compound	space group	functional	volume [Å^3/atom]
rhombohedral Li2MgHf2N4	R-3m	r²SCANh	10
monoclinic ordered Hf0.5Zr0.5I4	C2	DFT-r2SCAN	44
tetragonal NaIr2Si2	P4/mbm	DFT-r2SCAN	14
tetragonal BaHgSe	P4/nmm	r²SCAN+rVV10	32